| Formula | Space group | Case | Functional | Remark | Result |
|---|---|---|---|---|---|
| Co(CH$_{3}$C(O)CC(CH$_{3}$)O)* → Co* + CH$_{3}$C(O)CC(CH$_{3}$)O* on Co/Si-terminated CoSi$_{2}$(110) | - | - | RPBE//rev-vdW-DF2 | the barrier may be too low, as DFT didn't follow the whole path | forward barrier E$_{a}$,fwd, referenced to the adsorbed reactant 0.15 eV |
| Ru substituting for Al at the coincidence interface of NiAl(110) with Ru(0001) | - | in place of the most compressed Al, solute density 1 per 0.93 nm², commensurate at 8:15 surface cells, rotated through 30°, Ru lattice strained by -0.2% and -2.2% | DFT (r2SCAN) | not checked against measurements; an idealized interface, with no sites tried inside the Ru | bulk-to-segregation-site energy difference for the solute, substitutional in bulk NiAl as reference (negative = exothermic segregation) 0.06 eV |
| amorphous Ga-Zn-O with Ga:Zn = 1:5 | - | O atom (bonded to 4 Zn; 3.16 Å from the defect) at an O vacancy holding two H (charge +2; as one H on metal and a hydroxyl; the missing O was bonded to 4 Zn; nearest metals Zn at 1.9 Å, Zn at 2.0 Å, Zn at 2.4 Å, Zn at 2.7 Å and Zn at 3.5 Å) | LAK on r2SCAN geometries | such values missed their lab check; a learned potential made the glass | C_Q(¹⁷O) 1.97 MHz |
| Ge-doped γ-InSe (space group R3m), 2% Ge on the In sublattice, 3.4×10²⁰ cm⁻³ | - | bulk layered material, dopants in the neutral charge state, periodically repeated, on the site beside 3 Se and 1 In above the midplane of its layer (along z), pristine-host r2SCAN+rVV10 cell, 3m point symmetry, without SOC | LAK on r2SCAN+rVV10 geometries | not checked against measurements; another form is close in energy, and other methods may prefer it | zone-folding-corrected conduction-band group velocity relative to the undoped band's, at the Fermi level that one electron per dopant would give 0.95; spectral weight retained by the unfolded CB at the energy that one electron per dopant would fill it to 95 %; Ge-derived fraction of the conduction band (CB) at the nominal Fermi level for one electron per impurity 1.4 %; projected weight of the undoped conduction band on the atom to be replaced, at the level one electron per dopant would reach 0.9 % |
| ethylenediamine-assisted Si–O hydrolysis step in the aqueous etching of SiO$_{2}$ (modeled by the Si(OSiH$_{3}$)$_{3}$-OH cluster) | - | 3 added explicit waters, c(etchant) = 1 mol/L, along the associative path | ωB97M-V/C-PCM//B3LYP-D4 | this method missed its lab check; in ωB97M-V/SMD it lies below a neighboring minimum, so is no barrier from that side | ΔG‡(TS2, H transfer) measured from the separated reactants at 25 °C 34.4 kJ/mol |
| CH2OH adsorbed on Ru(0001) precovered with 5.9 O per nm² | - | 1.02 nm² cell | r2SCAN+rVV10//rev-vdW-DF2 | the same calculation in rev-vdW-DF2 missed its lab check on clean surfaces | energy of formation from CH$_{4}$(g), H$_{2}$O(g) and H$_{2}$(g) 1.00 eV; weakening of adsorption relative to the clean surface (positive if weaker) 0.27 eV |
| amorphous In-Zn-O with In:Zn = 1:5 | - | O atom (bonded to 4 Zn; 3.44 Å from the defect) at an O vacancy (charge +2; the missing O was bonded to 1 In and 3 Zn; nearest metals Zn at 2.0 Å, Zn at 2.2 Å, Zn at 2.5 Å, In at 2.6 Å and In at 3.3 Å) | LAK on r2SCAN geometries | such values missed their lab check; a learned potential made the glass | C_Q(¹⁷O) -1.40 MHz |
| zinc-blende InP | F-43m | Pt on In's site, net spin 2 μB at charge +1 and 3 μB at charge 0 | DFT (r2SCAN) | the spin is unsure; from an extrapolated curve; such barriers missed their lab check, and real ones can be far lower | hole capture barrier E$_{b}$ (classical, CCD, initial charge state q = 0) 0.05 eV |
| transition state of the gas-phase protolysis Pt(CH3)2(cod) + HN(CH3)2 → Pt(N(CH3)2)(CH3)(cod) + CH4 | - | singlet path; cod: 1,5-cyclooctadiene | ωB97X-D3(BJ) | - | d(Pt–C) of the breaking bond 2.48 Å; Mayer bond order (MBO) of the Pt–C bond being broken 0.45; d(H–N) of the breaking bond 1.31 Å; Mayer bond order (MBO) of the H–N bond being broken 0.36; forming Pt–N bond length 2.22 Å; Mayer bond order of the forming Pt-N bond 0.36 |
| monoclinic HfO2 | P21/c | Al on Hf's site next to Nb on Hf's site, in its lowest form at each charge | DD-r2SCAN | the pair may not be bound; its two charges lie on unlike sites or axes; not checked against measurements | (-1/-2) defect level above the top of the valence band 5.10 eV; d(E$_{T}$ − E$_{V}$)/dp, -1/-2 level 31 meV/GPa; d[E$_{C}$ − ε(-1/-2)]/dP -23 meV/GPa |
| diamond (carbon) | - | Ge-vacancy complex (VC–GeC), charge -1, spin 1/2, about C2h symmetry, nucleus: C with 4 C at 1.54 to 1.56 Å, 2.46 Å from the atom with the most spin, mean of 4 alike | r2SCAN on HSE06 geometries | - | Voronoi spin population of the atom 0.013 electrons |
| scandium monosilicide | Cmcm, #63 | antisite mixing between the sublattices, degree of long-range order η = 0.75, 1 for perfect order, 0 for a random alloy, no lattice vibrations, isotropic average | LDA + Kubo-Greenwood on PBEsol geometries | not checked against measurements; the lattice partly rebuilt itself on relaxing; a cell changed shape, which a film might not allow; not fully relaxed | residual electrical resistivity 194 μΩ-cm |
| diffusion of the pair of substitutional Cl and a vacancy on Ni sites along the coincidence interface of NiAl(110) with Si-terminated 3C-SiC(111) | - | 10:14 supercell match, relative rotation 10.9°, with the strain (1.4% and -0.6%) applied to SiC | RPBE | the same calculation in r2SCAN missed its lab check; an idealized interface | segregation energy of the defect from the NiAl lattice interior (negative = trapped at the boundary) -2.42 eV |
| gas-phase dissociative ionization e⁻ + YCl2(NEt2) → YCl2⁺ + NEt2 + 2 e⁻ | - | - | PBE0-D3(BJ)//ωB97X-D3(BJ) | not checked against measurements | 0 K thermochemical threshold energy 10.25 eV |
| AlInP$_{2}$ | P$\bar{4}$m2, #115 | substitutional B impurity at the P site (BP) | hybrid DFT (HSE06) | - | nearest-neighbour B–Al distance, charge state 0 2.15 Å; magnitude of the B displacement from its lattice site for defect charge 0 0.22 Å; nearest-neighbour B–Al distance, charge state -1 2.12 Å; magnitude of the B displacement from its lattice site for defect charge -1 0.11 Å; nearest-neighbour B–Al distance, charge state -2 2.09 Å; magnitude of the B displacement from its lattice site for defect charge -2 0.03 Å |
| NiSi2 | Fm-3m | randomly placed W atoms on Ni sites, 12.1 per 100 lattice sites, or 36% of the Ni sites | DFT-PBEsol | many defects may have changed form on relaxing; a cell changed shape, which a film might not allow; not fully relaxed | density of states at the Fermi level 0.29 states/(eV atom) |
| polar Pca2₁ phase of Hf$_{0.5}$Zr$_{0.5}$O$_{2}$ with 6.25 cat.% Sr and compensating vacancies on 3.12% of O sites | - | lattice-matched to the polar phase's (001) plane under 0% biaxial strain, own minimum-energy orientation, cation disorder from a single Hf$_{15}$Zr$_{15}$Sr$_{2}$O$_{62}$ SQS | r2SCAN+rVV10 | not checked against measurements | calculated electronic band gap (counting any defect levels) 4.0 eV |
| amorphous Ga2O3 | - | Ga atom (bonded to 4 O at 1.83 to 1.90 Å), defect-free, quenched sample 5 | r2SCAN with semicore states | such values missed their lab check; a learned potential made the glass | ⁷¹Ga C_Q 8.5 MHz |
| am-In$_{2}$O$_{3}$ | - | O atom (of those within 4 Å) whose 1s level changes most at an O vacancy (charge 0) | LAK with a full core hole on r2SCAN geometries | such values missed their lab check; a learned potential made the glass; most sites may ionize in a larger cell; some sites aren't minima in HSE06; some sites include a lasting rearrangement of the glass | O K-edge XAS onset energy averaged over 21 sites (at a cross section of 0.25 Mb, broadened by 1 eV, aligned to the experimental ZnO peak) 531.03 eV; lowest site-resolved O K-edge NEXAFS onset (21 sites, threshold of 0.25 Mb, spectra broadened by 1 eV and calibrated to the experimental peak of ZnO) 530.27 eV; highest site-resolved O K-edge NEXAFS onset (21 sites, threshold of 0.25 Mb, spectra broadened by 1 eV and calibrated to the experimental peak of ZnO) 531.53 eV; standard deviation (1σ) of the O K-edge absorption onset over 21 sites 0.33 eV; O K-edge XAS onset energy averaged over the 8 sites coordinated by 3 In (at a cross section of 0.25 Mb, broadened by 1 eV, aligned to the experimental ZnO peak) 530.88 eV; O K-edge XAS onset energy averaged over the 13 sites coordinated by 4 In (at a cross section of 0.25 Mb, broadened by 1 eV, aligned to the experimental ZnO peak) 531.11 eV |
| amorphous In-Ga-Zn oxide (In:Ga:Zn = 2:3:1) | - | O atom (bonded to 1 In and 2 Ga; 3.20 Å from the defect) at an O vacancy (charge 0; the missing O was bonded to 1 In and 2 Ga; nearest metals Ga at 1.6 Å, Ga at 1.6 Å, In at 2.3 Å, Ga at 3.5 Å and Ga at 3.8 Å) | DFT (r2SCAN) | not checked against measurements; a learned potential made the glass; with the core hole its sign may differ | initial-state chemical shift of the O 1s binding energy from its mean in the defect-free film 0.23 eV; defect-induced initial-state shift in the O 1s binding energy of the same atom -0.14 eV |
| clean GaAs(110) slab | - | N atom (bonded to 2 C and Sn; one of 2 alike) of intact adsorbed Sn(NMe2)4, adsorption density 0.74 nm⁻² | r2SCAN+rVV10 | partly dissociated, with a bond stretched by over 18% | smallest bonded N–C distance 1.43 Å; longest N–C bond length 1.45 Å; nitrogen–tin bond length 2.07 Å; vertical position with respect to the top non-H surface atom prior to adsorption 2.4 Å |
| a-InGaZnO (In:Ga:Zn = 1:3:2) | - | O atom (bonded to 1 In and 2 Ga; 2.84 Å from the defect) at an O vacancy holding one H (charge +1; as H on metal; the missing O was bonded to 2 Ga and 2 Zn; nearest metals Zn at 1.7 Å, Ga at 1.9 Å, Ga at 2.3 Å, Zn at 2.4 Å and Ga at 3.4 Å) | DFT (r2SCAN) | not checked against measurements; a learned potential made the glass; without the cell's charged background, about 0.2 eV higher per unit of positive charge; with the core hole its sign may differ | initial-state chemical shift of the O 1s binding energy from its mean in the defect-free film 0.24 eV; defect-induced initial-state shift in the O 1s binding energy of the same atom 0.11 eV |
| transition state for gas-phase ligand exchange between BBr$_{3}$ and AlI$_{3}$ to give BBr$_{2}$I and AlBrI$_{2}$ | - | step 1 of 2 along the singlet reaction coordinate | ωB97X-D3(BJ) | - | d(B–Br) for the bond broken by the reaction 1.99 Å; Mayer bond order (MBO) of the B–Br bond cleaved during the reaction 1.02; d(Al–I) for the bond broken by the reaction 2.49 Å; Mayer bond order (MBO) of the Al–I bond cleaved during the reaction 1.02; distance between the B and I atoms that become bonded in the reaction 2.92 Å; Mayer bond order of the B–I bond formed in the reaction 0.29 |
| initially bare TiN(100), after 11.2 exchanges per nm² of N for 2 O | - | one impact of a neutral 25 eV Ar atom, normal incidence, trajectory passing 1.72 Å from an O atom 0.4 Å above the top and 1.61 Å from an O atom 0.2 Å above the top, slab at 0 K, depth measured down from the host's highest atom, negative above it | r2SCAN molecular dynamics | one trajectory, not a mean | slab kinetic energy at 1.2 fs 0.00 eV; slab kinetic energy at 7.1 fs 0.00 eV; slab kinetic energy at 13 fs 0.01 eV; slab kinetic energy at 19 fs 0.21 eV; slab kinetic energy at 26.6 fs 2.47 eV; slab kinetic energy at 29.4 fs 4.79 eV |
| zinc-blende SiGe | - | vacancy–Sn complex (VSi–SnGe), an ordered alloy, charge -1, spin 1/2, about Cs symmetry, nucleus: Ge with 3 Si at 2.40 to 2.46 Å and 1 Sn at 2.94 Å, 3.75 Å from the atom with the most spin | hybrid DFT (HSE06) | sensitive to the k-mesh; rough, as it's sensitive to the k-mesh; the isotropic part lacks core polarization | isotropic hyperfine coupling A$_{iso}$ of the ⁷³Ge nucleus 36.2 MHz; ⁷³Ge axial hyperfine parameter b (defined by A∥ = a + 2b) 1.74 MHz |
| aqueous conversion of [Sr(C2O4)(OH)(H2O)5]⁻ (distorted dodecahedral, singlet, ligand bound by 2 carboxyl O) to [Sr(C2O4)(OH)(H2O)6]⁻ (square antiprismatic, singlet, ligand bound by 1 carboxyl O) | - | balanced by liquid water; ligand, in any protonation state: oxalate | LC-ωPBE-D3(BJ)/SMD//B3LYP-D4 with no outer waters | not checked against measurements | standard Gibbs energy change (ΔG°, 25 °C) 15.6 kJ/mol |
| N_O-F complex near the a-Al$_{2}$O$_{3}$/a-InGaZnO$_{4}$ interface | - | a-InGaZnO$_{4}$ side of interface 1, d = 6.5 Å | TASK | one site in one model; one charge is only metastable; the glass itself may hold the carrier; includes a wider rearrangement of the stack; an unsure charge correction; its depth differs with its charge; the same calculation in HSE06 missed its lab check | E(+5/+4) − E$_{V}$, with E$_{V}$ of amorphous InGaZnO$_{4}$ -0.37 eV |
| Ga(CH$_{3}$O)$_{2}$(CH$_{3}$) + CH$_{3}$OH → Ga(CH$_{3}$O)$_{3}$ + CH$_{4}$ (gas-phase protonolysis) | - | - | PW6B95-D3(BJ)//ωB97X-D3(BJ) | - | 298 K reaction enthalpy -51.7 kJ/mol |
| amorphous Ga-Zn oxide (Ga:Zn = 1:1) | - | O atom (bonded to 4 Zn; 2.95 Å from the defect) at an O vacancy (charge 0; the missing O was bonded to 2 Ga and 2 Zn; nearest metals Ga at 1.2 Å, Ga at 1.6 Å, Zn at 2.4 Å, Zn at 2.4 Å and Zn at 3.4 Å) | DFT (r2SCAN) | such values missed their lab check; a learned potential made the glass | C_Q(¹⁷O) 2.67 MHz; asymmetry parameter of the nuclear quadrupole interaction 0.88 |
| PtAl2 | Fm-3m | In migration by the vacancy mechanism, on Al's site, paired with a vacancy of Al, rich limits set by the pure elements or spontaneous vacancies, ignoring other compounds | optB86b-vdW on r2SCAN geometries | the same calculation in r2SCAN missed its lab check; diffusion in real samples may be far faster | E$_{a}$ for diffusion, equilibrium c$_{v}$, Pt-rich 1.73 eV; E$_{a}$ for diffusion, equilibrium c$_{v}$, Al-rich 3.06 eV |
| the aqueous oxidation of the Ge-Ge bond of Ge(OH)2F-GeH3 (a cluster model of germanium) by peracetic acid | - | 3 further explicit waters, etchant at 1 mol/L, multistep oxidation | LC-ωPBE-D3(BJ)/SMD//B3LYP-D4 | this method missed its lab check; ωB97M-V's barriers for Ge and SiGe are far above those from measured etch rates | ΔG‡ at 25 °C (maximum rise in G from the reactants or any prior minimum) 133.0 kJ/mol; log10 of the reaction rate per bond in 1/s from the Eyring equation at 25 °C with 1 M etchant -10.5 |
| one Nb atom on free-standing monolayer 1H-MoS2 with Nb in place of one Mo | - | at the transition state for passing through | r2SCAN+rVV10 | - | d$_{⊥}$ from the sheet mid-plane 0.71 Å; atoms-in-molecules (AIM) charge on Nb 1.44 e; μ_Nb (Hirshfeld) 0.00 μ_B; net magnetic moment (spin) 0.0 μ_B; closest Nb–S distance 2.26 Å; closest Nb–Mo distance 2.48 Å |